| compound | space group | case | theory | result |
|---|---|---|---|---|
| Pb₄CoCuAg₂N₂ | I4/mmm | - | r2SCAN+rVV10 | formation energy 0.34 eV/atom |
| Ba₄Hg | I4/m | - | HSE06 hybrid DFT | lowest optical phonon at the zone centre (negative if imaginary) 41.29 cm⁻¹ |
| BaMg2As2O8 | R-3 | at 1.5 GPa | r2SCAN meta-GGA | lattice constant a 4.991 Å; lattice constant c 22.91 Å; density 4.674 g/cm³; mean distance to the nearest neighbour 1.836 Å; shortest distance from Mg to its first shell of neighbours 2.048 Å; longest distance from Mg to its first shell of neighbours 2.075 Å |
| Rb₂AuBr | Cmcm | - | DFT (PBEsol) | volume 37.9 Å³/atom |
| KCaIrH6 | F-43m | - | r2SCAN meta-GGA | volume 11.8 Å³/atom |
| B1 strontium oxide | - | +0.8% biaxial strain in the (001) plane | PET-OMat-S (machine-learned potential) | energy relative to the unstrained cell 1.194 meV/atom; mean in-plane stress, positive in tension 1.335 GPa |
| TiAl (titanium aluminide) | Cm | - | BEEF-vdW | density of states within about 0.2 eV of the Fermi level 0.542 states/eV per atom |
| SO2 | Aea2 | - | HSE12s | calculated band gap 4.38 eV |
| MgHg₂Zn₃Se₆ | P3m1 | - | DFT (PBEsol) | elastic constant C33 102.0 GPa; elastic constant C44 15.76 GPa; Poisson's ratio (Hill average) 0.347; longitudinal speed of sound in a polycrystal 3.647 km/s; transverse speed of sound in a polycrystal 1.764 km/s; elastic Debye temperature 201.7 K |
| TiTaPd₂Si₂ | Amm2 | - | r2SCAN meta-GGA | density 9.088 g/cm³; mean distance to the nearest neighbour 2.626 Å; lattice constant a 3.599 Å; lattice constant b 4.058 Å; lattice constant c 12.46 Å; mean distance from the Pd site to its first shell of neighbours 2.714 Å |
| ZrNiCuAl | P6̄m2 | - | r2SCAN+SOC | density of states within about 0.2 eV of the Fermi level 0.579 states/eV per atom |
| Cd₂AlPN₄ | Pmn2₁ | - | DFT (PBEsol) | volume 12.0 Å³/atom |